padmaite (BiPdSe) by DFT-LDA (remark: doubtful: it includes the strain energy of another functional's geometry) => formation enthalpy -0.38 eV atom⁻¹
Sc2TiVO6 [R3], neutral Sc vacancy (site 2 of 2), 40-atom cell, from the pure elements by r²SCAN+D3(BJ)-ATM (remark: not the ground state) => E_f 5.53 eV